Simulation summary

| Crystal | Symmetry | System | Functional | Remark | Result | experiment |
|---|---|---|---|---|---|---|
| VW | - | (001) film, about 9 Å thick ({110} on the underlying cubic axes), with Cr for the outermost V | MS-PBEl | - | DOS near E$_{F}$ (about ±0.2 eV) 0.774 states/eV per atom | - |
| Cs$_{6}$BiSbTe$_{6}$ | R3m | - | r2SCAN+rVV10 | doubtful: it includes the strain energy of another functional's geometry | alloy formation enthalpy from the R3m parent compounds Cs$_{3}$SbTe$_{3}$ and Cs$_{3}$BiTe$_{3}$ 0.684 meV/atom | - |
| HfTi$_{7}$C$_{2}$N$_{2}$ | Pmm2 | neutral C monovacancy (VC) (site 1 of 2), periodic cell with 36 atoms | r2SCAN+SOC | - | DOS near E$_{F}$ (about ±0.4 eV) 0.581 states/eV per atom | - |
| L12 VPd$_{3}$(111) slab | - | thickness t = 11.1 Å | BEEF-vdW | doubtful: it includes the strain energy of another functional's geometry | specific surface energy 1.51 J/m² | - |
| Cs$_{4}$AuCuAs$_{2}$ | C2/m | neutral Cu monovacancy (VCu), periodic cell with 32 atoms | HSE06 | - | computed largest spacing between adjacent energy levels near the Fermi level 0.744 eV; net magnetic moment of the simulation cell (spin only) 1 Bohr magnetons; largest single-site spin moment (m$_{max}$) 0.197 Bohr magnetons | - |
| Zr2FeIn | P4/mmm | (110) surface, 11.1 Å film | PBEsol | - | specific surface energy 1.52 J/m² | - |
| IrPS$_{3}$Se | P-1 | Bi dopant on a Se site (BiSe), on 1 of 6 sublattice sites | rVV10 | - | substitutional energy 1.20 eV | - |
| V$_{2}$RhC(11-20) slab | P6$_{3}$/mmc | thickness t = 5.7 Å | r2SCAN | - | specific surface energy 3.03 J/m² | - |
| Ag$_{12}$Zn$_{3}$Al | P4/mmm | - | r2SCAN | - | length of lattice vector a 4.069 Å; cell length c 15.97 Å | - |
| Pt5Se6Te4 | P-1 | P substituting for Se (site 2 of 3), 1 in 12 | HSE06 | doubtful: it includes the strain energy of another functional's geometry | substitutional energy 0.32 eV | - |
| In2PSb | Cm | (010) surface, 10.9 Å film | vdW-DF3-opt1 | doubtful: it includes the strain energy of another functional's geometry | specific surface energy 0.57 J/m² | - |
| Sc$_{2}$InN$_{3}$ | P4/mmm | neutral Sc monovacancy (VSc) (site 2 of 3), 48-atom host supercell, chemical potentials taken from the elemental phases | PBEsol | - | formation energy 9.29 eV | - |
| MoPt$_{8}$(100) slab | I4/mmm | thickness t = 8.3 Å | LDA | - | DOS near E$_{F}$ (about ±0.2 eV) 1.113 states/eV per atom | - |
| ScIn3GaN5 | R3m | - | HISS | - | computed lowest direct bandgap 2.089 eV; directionally averaged hole effective mass (harmonic mean) 0.649 m₀ | - |
| LaMnIn5 | P4/mmm | neutral La-on-Mn antisite, 28-atom cell | PBEsol | - | DOS near E$_{F}$ (about ±0.4 eV) 0.623 states/eV per atom; electron spin polarization in an energy window around E$_{F}$ -13.79 %; net magnetic moment of the simulation cell (spin only) 7.645 Bohr magnetons; largest single-site spin moment (m$_{max}$) 2.916 Bohr magnetons | - |
| Sr$_{2}$HFCl$_{2}$ | P-4m2 | neutral Sr monovacancy (VSr), periodic cell with 24 atoms | mBJ | doubtful: differences from other cells or methods may come from unequal k-meshes, smearings or other settings | largest single-site spin moment (m$_{max}$) 0.458 Bohr magnetons | - |
| HfNiCuIn | P-3m1 | - | HSE06 | - | DOS near E$_{F}$ (about ±0.4 eV) 0.395 states/eV per atom | - |
| Sc6HfTi3N8 | Cm | - | HSE06 | - | computed energy band gap 0.00 eV | - |
| La2Au4Ga3Al | C222 | Pd substituting for Au (site 2 of 3), 1 in 12 | r2SCAN | - | substitutional energy -0.29 eV | - |
| CaTi$_{2}$Ir$_{2}$(100) slab | I4/mmm | thickness t = 8.4 Å | HSE06 | - | DOS near E$_{F}$ (about ±0.2 eV) 0.638 states/eV per atom | - |
| Sc$_{2}$CoIn(110) slab | P4/mmm | thickness t = 6.7 Å | PBEsol | - | E$_{vac}$ − E$_{F}$ 3.89 eV | - |
| RbLi2InCl6 | R-3 | (11-20) surface, 6.4 Å film | r2SCAN | - | specific surface energy 0.19 J/m² | - |
| RbTiSe$_{2}$ | C2/c | - | HSE06 | - | minimum interatomic distance 2.450 Å | - |
| AgP$_{2}$F$_{12}$ | P-1 | 2D sheet, 1L | rVV10 | doubtful: the average over energy may be far from the value at the Fermi level itself, and can even change the other way | DOS near E$_{F}$ (about ±0.2 eV) 0.368 states/eV per atom | - |
| Ta2Nb2CN3 | P-3m1 | - | WC | - | DOS near E$_{F}$ (about ±0.4 eV) 0.381 states/eV per atom | - |
| Cr$_{2}$Pd$_{9}$Sb | P4/mmm | - | PBEsol | - | DOS near E$_{F}$ (about ±0.4 eV) 0.968 states/eV per atom; electron spin polarization in an energy window around E$_{F}$ 48.58 %; largest single-site spin moment (m$_{max}$) 2.917 Bohr magnetons | - |
| CsScS2 | P63/mmc | (11-20) surface, 5.7 Å film | HSE06 | - | ionization energy 4.34 eV | - |
| Sr$_{3}$Ti$_{2}$SnO$_{9}$ | P-3m1 | neutral Ti-on-Sr antisite (TiSr) (site 1 of 2), periodic cell with 30 atoms | r2SCAN | doubtful: the cell isn't fully relaxed | net magnetic moment of the simulation cell (spin only) 2 Bohr magnetons; largest single-site spin moment (m$_{max}$) 1.528 Bohr magnetons | - |
| Mo2S3 | P21/m | - | PBEsol | - | E$_{form}$ -0.82 eV per atom | formation enthalpy -387 kJ/mol, or -0.80224 eV/atom (298 K) |
| LiNbO3-type LiUO$_{3}$(11-20) slab | - | thickness t = 10.8 Å | HSE06 | - | computed energy band gap 2.95 eV | - |
| Bi$_{2}$Sb$_{2}$S$_{3}$Te$_{3}$ | Pm | 2D sheet, 2 monolayers | HSEsol+SOC | doubtful: the gap is so narrow that the bands may be inverted | directionally averaged hole effective mass (harmonic mean) 0.801 m₀ | - |
| Y$_{4}$BSe$_{3}$ | Cmmm | - | WC | - | computed energy band gap 0.00 eV | - |